According to r2SCAN, YMo<sub>2</sub>N<sub>3</sub> (space group P-62m, #189) has a density of 6.02 g/cm³, an energy above competing phases of 215 meV/atom, a cohesive energy of 5.80 eV/atom and a states at Fermi level of 0.18 per eV per atom.
According to r2SCAN+rVV10, BiInNbTe<sub>5</sub> (space group P1, #1) has a density of 6.63 g/cm³, an energy above competing phases of 39 meV/atom, a cohesive energy of 3.44 eV/atom and a states at Fermi level of 0.24 per eV per atom.
According to r2SCAN+DMFT at 600 K, VP<sub>2</sub>O<sub>6</sub> (space group C2/c, #15) (double counting: following, bands: r2scan, kelvin: 600) has a magnetic ions' share of the states at the poorer edge of the gap by DMFT, taken as 0 if there is no gap or a wide band sets it of 0.00 %.
According to r2SCAN, BaCaSb<sub>2</sub>Te<sub>5</sub> (space group Cmcm, #63) (no spin) has an energy of formation of -0.89 eV/atom.